When ScInO3 (space group R32, rhombohedral) is calculated with TPSS, the electron effective mass is 0.34 m_e.

We ran r2SCAN on Ga2Al3PSb4 (space group R3m, rhombohedral) and found that its electron effective mass is 0.10 m_e.

We ran GLLB-SC on a sheet of PtSeTe and found that its electron effective mass is 0.92 m_e.

We ran LDA on orthorhombic germanium(II) sulfide (remark: doubtful) and found that its electron effective mass is 0.29 m_e.

We ran SCAN on CdZnCl2Br2 (space group Cm, monoclinic) and found that its electron effective mass is 0.33 m_e.

When ordered Hf0.5Zr0.5O2 (space group P2_1/c, monoclinic) is calculated with PBEsol (remark: doubtful), the electron effective mass is 0.77 m_e.

When zinc tin trioxide (ZnSnO3) (space group C2/m, monoclinic) is calculated with PBE, the electron effective mass is 0.25 m_e.

When CdSiCl6 (space group R3, rhombohedral) is calculated with GLLB-SC, the electron effective mass is 0.84 m_e.

We ran LDA on WMoS2Te2 (space group Cm, monoclinic) (remark: doubtful) and found that its electron effective mass is 0.54 m_e.

We ran LDA on Cu2GaBSe4 (space group I-4, tetragonal) and found that its electron effective mass is 0.10 m_e.

When Al2InGa3As6 (space group Cm, monoclinic) is calculated with PBEsol, the electron effective mass is 0.04 m_e.

We ran PBEsol on Mg4AsBr3Cl2 (space group P-62m, hexagonal) and found that its electron effective mass is 0.26 m_e.

We ran PBEsol on Sc4InGa3N8 (space group P2/m) and found that its electron effective mass is 0.14 m_e.

We ran PBE+D3(BJ) on Se2S (space group C2, monoclinic) and found that its electron effective mass is 0.19 m_e.

When MgCdZn2Sn2O8 (space group Pm, monoclinic) is calculated with mBJ, the electron effective mass is 0.34 m_e.

We ran PBEsol on InAl2GaO6 (space group R3, rhombohedral) and found that its electron effective mass is 0.29 m_e.

We ran PBEsol on SrPbHfZrO6 (space group R3m, rhombohedral) (remark: doubtful) and found that its electron effective mass is 0.43 m_e.

When Rb2CaSnCl5Br (space group Amm2, orthorhombic) is calculated with SCAN (remark: doubtful), the electron effective mass is 0.49 m_e.

When Y3NbO7 (space group Cmcm) is calculated with PBEsol (remark: doubtful), the electron effective mass is 1.98 m_e.

When RbKS3 (space group Cmc2_1, orthorhombic) is calculated with optB88-vdW, the electron effective mass is 0.59 m_e.

When Mg2SiGeP4 (space group I-4) is calculated with GLLB-SC, the electron effective mass is 0.62 m_e.

We ran PBE on a nanosheet of 2H-WSSe (1 layer) and found that its electron effective mass is 0.32 m_e.

We ran r²SCAN+rVV10 on ordered GeS0.25Se0.75 (space group Pm, monoclinic) and found that its electron effective mass is 0.27 m_e.

When InGaSe2 (space group P-3m1) is calculated with LDA, the electron effective mass is 0.07 m_e.